First-principles data

Compound & System & Method & Remark & ⁶⁷Zn quadrupole coupling constant (C_Q) [MHz] \\
\hline
low-density amorphous structure of InGaZnO4 at 5.53 grams per cubic centimetre & Zn atom (bonded to 5 O at 1.92 to 2.24 Å), sample 6, generated by quenching, no defect introduced & LAK on r²SCAN geometries & such values missed their lab check; a learned potential made the glass & -23.9 \\